DFT results

crystal & case & functional & remark & energy change on moving the solute from its most stable bulk Ir site to the most stable segregation site (negative if bound) [eV] \\
\hline
B at the coherent twin boundary of a Σ3 (111)[1-10] symmetric tilt bicrystal of fcc Ir & solute coverage 1.3 atoms/nm² & r2SCAN meta-GGA & this method missed its lab check; the solute's site lies off the boundary plane & 0.02 \\